Simulation summary

At the EAM (force field) level, orthorhombic Au2Cu (Pnma) shows a volume per atom of 14.9 Å³ per atom.